DFT results

alpha-GaN, magnesium substituting for gallium paired with iron substituting for gallium, charge 0, spin 2, about Cs symmetry, nucleus: Fe with 4 N at 1.85 to 1.93 Å, part of the defect and with the most spin by HSE06 hybrid DFT (remark: transition-metal guests' couplings missed their lab check; the orbital term is left out, and may be large) => smallest-magnitude eigenvalue of the iron-57 hyperfine A-tensor -12.0 MHz, ⁵⁷Fe principal HFCC (middle of the three by magnitude) -13.7 MHz, largest-magnitude principal value of the ⁵⁷Fe hyperfine tensor -17.4 MHz, core-polarization contribution to the ⁵⁷Fe isotropic hyperfine coupling constant -30.8 MHz